Calculated properties

Q: What does a learned potential, which relaxed it where DFT didn't give for trigonal K1 Ni3 P2 [P-3m1]?
A: The volume V from ML-potential-only geometry optimization is 15.85 Å³/atom, the formation energy from geometry optimization with a machine learning interatomic potential alone is -0.467 eV/atom and the MLIP E_hull (MLIP-relaxed structure) is 57 meV/atom.

Task: estimate the r2SCAN meta-GGA result for monoclinic Ca2 Mn1 O6 Ru1 [P21/c].
Answer: maximum local moment m_max 2.83 Bohr magnetons, magnetic polarization J 0.11 T, absolute spin polarisation at the Fermi level 100 % and magnetic energy difference ΔE = E_other − E_FM (lowest-energy other order) -77 meV per magnetic atom